When the KHgSe(001) surface in C2/m, monoclinic (slab thickness = 14.5 Å) is calculated with WC (remark: doubtful: it includes the strain energy of another functional's geometry), the surface formation energy is 0.1 J m-2.
We ran HSE06 on the (010) surface of Pb4SnSe2Te3 in Cm (4.4 Å film) and found that its surface formation energy is 0.2 J m-2.
We ran LDA on the (100) surface of CrB-type ScSi in Cmcm (9.9 Å film) (remark: doubtful: it includes the strain energy of another functional's geometry) and found that its surface formation energy is 2.1 J m-2.
When the (100) facet of kullerudite (nickel diselenide) (slab thickness = 4.8 Å) is calculated with r²SCAN, the surface formation energy is 0.8 J m-2.
We ran HSE06 on the (10-11) surface of Mo3N2 in R-3c (4.2 Å film) (remark: doubtful: it includes the strain energy of another functional's geometry) and found that its surface formation energy is 2.1 J m-2.
When the LiLuSTe(112̄0) surface in P3m1, trigonal (slab thickness = 10.2 Å) is calculated with LDA (remark: doubtful: it includes the strain energy of another functional's geometry), the surface formation energy is 0.7 J m-2.
When the AuAl(0001) surface in P6₃/mcm, hexagonal (slab thickness = 7.1 Å) is calculated with r²SCAN, the surface formation energy is 1.0 J m-2.
When the TiTaC(112̄0) surface in P3m1, trigonal (slab thickness = 7.6 Å) is calculated with PET-OMat-S (machine-learned potential), the surface formation energy is 2.8 J m-2.